Q: What does r2SCAN on HSE06 geometries give for N on O's site next to Sc on Hf's site in monoclinic HfO2 (P21/c) (charge -1, spin 1/2, on the O site with 4 Hf at a mean 2.20 Å, about C1 symmetry, nucleus: Hf with 6 O at 2.08 to 2.24 Å and 1 N at 2.19 Å, 2.19 Å from the atom with the most spin) (remark: this charge is never the stable one; the isotropic part lacks core polarization)?
A: The Hf-177 isotropic HFCC is -21.0 MHz and the ¹⁷⁷Hf anisotropic hyperfine parameter b (A∥ = a + 2b) is -0.97 MHz.